At the a mean-field microkinetic model on optB88-vdW//rev-vdW-DF2 (worse than guessing on published processes) level, thermal ALD of Al3Sc on Al/Sc-terminated Al3Sc(111) from Sc(MeCp)3, then AlH(CH3)2 (doses: 10 Pa for 2 s then 100 Pa for 10 s, with 5 s purges) (remark: this model missed its lab check; growth from the precursor alone may be false; the precursor already loosens a ligand as it lands; the model has no sink for the precursor's carbon, so any that stays limits growth; the cycles deposit an excess of the co-reactant's metal, with solid C favoured; the co-reactant alone keeps depositing its own metal; the precursor alone deposits more if its residues can form a compound) shows a net Al gain per ALD cycle at a substrate temperature of 400 °C of 120000 atoms/nm² and a net Sc gain per ALD cycle at a substrate temperature of 400 °C of 0.0080 atoms/nm².
According to a mean-field microkinetic model on optB88-vdW//rev-vdW-DF2 (worse than guessing on published processes), thermal ALD of IrAl on Al/Ir-terminated IrAl(110) from Ir(acac)3, then AlH3(N(CH3)3) (doses: 10 Pa for 2 s then 100 Pa for 10 s, with 5 s purges, acac: acetylacetonate) (remark: this model missed its lab check; the model has no sink for the precursor's carbon, so any that stays limits growth; the cycles deposit an excess of the co-reactant's metal, with solid Al2O3 favoured; the co-reactant alone keeps depositing its own metal) has a net Al gain per ALD cycle at a substrate temperature of 100 °C of 7.3 atoms/nm², a net Ir gain per ALD cycle at a substrate temperature of 100 °C of 0.00 atoms/nm², a net Al gain per ALD cycle at a substrate temperature of 200 °C of 5100 atoms/nm², a net Ir gain per ALD cycle at a substrate temperature of 200 °C of 0.0059 atoms/nm², a net Al gain per ALD cycle at a substrate temperature of 300 °C of 460000 atoms/nm² and a net Ir gain per ALD cycle at a substrate temperature of 300 °C of 0.00 atoms/nm².
According to a mean-field microkinetic model on RPBE//rev-vdW-DF2 (worse than guessing on published processes), thermal ALD of CoAl on Al/Co-terminated CoAl(110) from CoCp(CO)2, then Al(CH3)2Cl, then H2 (doses: 10 Pa for 2 s then 100 Pa for 10 s then 100 Pa for 10 s, with 5 s purges) (remark: this model missed its lab check; the model has no sink for the precursor's carbon, so any that stays limits growth; no growth of CoAl, with solid C favoured; that may be false, as this functional puts deposition too far uphill; not yet steady) has a net Al gain per ALD cycle at a substrate temperature of 200 °C of 0.00 atoms/nm², a net Co gain per ALD cycle at a substrate temperature of 200 °C of 0.00 atoms/nm², a net Al gain per ALD cycle at a substrate temperature of 300 °C of 0.00 atoms/nm² and a net Co gain per ALD cycle at a substrate temperature of 300 °C of 0.00 atoms/nm².
According to a mean-field microkinetic model on rev-vdW-DF2 (worse than guessing on published processes), the Ru(acac)3/Al(C₂H₅)₃ thermal ALD process for RuAl on Al-terminated RuAl(100) (doses: 10 Pa for 2 s then 100 Pa for 10 s, with 5 s purges, acac: acetylacetonate) (remark: this model missed its lab check; the model has no sink for the precursor's carbon, so any that stays limits growth; saturation is unsure, as dense layers rebuild the surface; the cycles deposit an excess of the co-reactant's metal, off the film's composition, with solid Al2O3 favoured; the amount may depend on the film's assumed reach; the co-reactant alone keeps depositing its own metal) has a net Al gain per ALD cycle at a substrate temperature of 300 °C of 15000 atoms/nm² and a net Ru gain per ALD cycle at a substrate temperature of 300 °C of 3.1 atoms/nm².
According to a mean-field microkinetic model on r²SCAN+rVV10//rev-vdW-DF2 (worse than guessing on published processes), thermal ALD of TiAl on Al-terminated γ-TiAl(110) from Ti(N(CH3)2)4, then Al(C2H5)3 (doses: 10 Pa for 2 s then 100 Pa for 10 s, with 5 s purges) (remark: this model missed its lab check; the model has no sink for the precursor's carbon, so any that stays limits growth; saturation is unsure, as dense layers rebuild the surface; the slab's lower magnetic state isn't used; no growth of TiAl, with solid TiC favoured; that may be false, as this functional puts deposition too far uphill) has a net Al gain per ALD cycle at a substrate temperature of 100 °C of 0.00 atoms/nm², a net Ti gain per ALD cycle at a substrate temperature of 100 °C of 0.00 atoms/nm², a net Al gain per ALD cycle at a substrate temperature of 200 °C of 0.00 atoms/nm² and a net Ti gain per ALD cycle at a substrate temperature of 200 °C of 0.00 atoms/nm².
According to a mean-field microkinetic model on r²SCAN+rVV10//rev-vdW-DF2 (worse than guessing on published processes), the thermal ALD recipe for Al₃Ti on aluminum-terminated Al₃Ti(110) with the dosing order Ti(CH₃CH(CH₃)O)4–AlI₃–H₂ (doses: 10 Pa for 2 s then 100 Pa for 10 s then 100 Pa for 10 s, with 5 s purges) (remark: this model missed its lab check; the model has no sink for the precursor's carbon, so any that stays limits growth; saturation is unsure, as dense layers rebuild the surface; no growth of Al3Ti, with solid Al2O3 favoured; that may be false, as this functional puts deposition too far uphill; not yet steady) has a net Al gain per ALD cycle at a substrate temperature of 200 °C of 0.0069 atoms/nm² and a net Ti gain per ALD cycle at a substrate temperature of 200 °C of -0.0055 atoms/nm².
According to a mean-field microkinetic model on RPBE//rev-vdW-DF2 (worse than guessing on published processes), thermal ALD of NiAl on Al/Ni-terminated NiAl(110) from Ni(iPr-dad)2, then AlH3(N(CH3)3) (doses: 10 Pa for 2 s then 100 Pa for 10 s, with 5 s purges, iPr-dad: 1,4-diisopropyl-1,4-diazabutadiene) (remark: this model missed its lab check; the model has no sink for the precursor's carbon, so any that stays limits growth; the cycles deposit an excess of the co-reactant's metal; the co-reactant alone keeps depositing its own metal) has a net Al gain per ALD cycle at a substrate temperature of 400 °C of 1.1e+07 atoms/nm² and a net Ni gain per ALD cycle at a substrate temperature of 400 °C of 0.00 atoms/nm².
According to a mean-field microkinetic model on RPBE//rev-vdW-DF2 (worse than guessing on published processes), thermal ALD of Al3Ta on Al-terminated Al3Ta(110) from Ta(CH3)3Cl2, then Al(N(CH3)2)3, then H2 (doses: 10 Pa for 2 s then 100 Pa for 10 s then 100 Pa for 10 s, with 5 s purges) (remark: this model missed its lab check; growth from the precursor alone may be false; the model has no sink for the precursor's carbon, so any that stays limits growth; saturation is unsure, as dense layers rebuild the surface; the cycles deposit an excess of the co-reactant's metal; the co-reactant alone keeps depositing its own metal) has a net Al gain per ALD cycle at a substrate temperature of 400 °C of 4.0 atoms/nm² and a net Ta gain per ALD cycle at a substrate temperature of 400 °C of 0.00 atoms/nm².
According to a mean-field microkinetic model on r²SCAN+rVV10//rev-vdW-DF2 (worse than guessing on published processes), thermal ALD of CuAl2 on Al-terminated θ-CuAl2(001) from Cu(dmap)2, then Al(C2H5)3 (doses: 10 Pa for 2 s then 100 Pa for 10 s, with 5 s purges, dmap: 1-dimethylamino-2-propoxide) (remark: this model missed its lab check; the precursor already loosens a ligand as it lands; the model has no sink for the precursor's carbon, so any that stays limits growth; saturation is unsure, as dense layers rebuild the surface; no growth of CuAl2, with solid C favoured; that may be false, as this functional puts deposition too far uphill; not yet steady) has a net Al gain per ALD cycle at a substrate temperature of 200 °C of 0.00 atoms/nm² and a net Cu gain per ALD cycle at a substrate temperature of 200 °C of 0.0093 atoms/nm².
At the a mean-field microkinetic model on r²SCAN+rVV10//rev-vdW-DF2 (worse than guessing on published processes) level, the RhAl film grown by thermal ALD from sequential RhF₆ and AlH(CH₃)₂ exposures, in that order, on Al/Rh-terminated RhAl(110) (doses: 10 Pa for 2 s then 100 Pa for 10 s, with 5 s purges) (remark: this model missed its lab check; saturation is unsure, as dense layers rebuild the surface; no growth of RhAl, with solid C favoured; that may be false, as this functional puts deposition too far uphill; the co-reactant alone keeps depositing its own metal; not yet steady; a gap in growth may be false, as a full layer can jam in the model) shows a net Al gain per ALD cycle at a substrate temperature of 400 °C of -0.017 atoms/nm² and a net Rh gain per ALD cycle at a substrate temperature of 400 °C of 0.00 atoms/nm².